DFT results

At the PET-MAD-S 1.6 (machine-learned potential) level, ordered Hf2.5Ti0.5Si2 (P4/m) shows a B0 of 128 GPa.
At the DFT (PBEsol) level, V2W (P63/mmc) shows a B0 of 249 GPa.
At the PET-OMAD-S (machine-learned potential) level, Zr6Cu2PN (C2/m) shows a B0 of 123 GPa.
According to PET-OMat-S (machine-learned potential), VMnFeGa (F-43m) has a B0 of 193 GPa.
At the DFT (PBEsol) level, NbRhAs (Pnma) shows a B0 of 227 GPa.
At the PET-OMat-S (machine-learned potential) level, SrCuSb (P63/mmc) shows a B0 of 47 GPa.
At the PET-OMat-S (machine-learned potential) level, Sc7Rh2Se2 (Imm2) shows a B0 of 81 GPa.
At the DFT (PBEsol) level, Hf2ZrTaSi2 (Fmm2) shows a B0 of 163 GPa.